Calculated properties

crystal	space group	method	net spin moment [μB per atom]
sodium tribromide	R-3m	DFT-r2SCAN	0.00
sodium yttrium sulfide	R-3m	r2SCAN+rVV10	0.00